r2SCAN+SOC predicts that trigonal LuAl₂Si₂ [P-3m1] has an average DOS within approximately ±0.2 eV of the Fermi level of 0.282 states/eV per atom.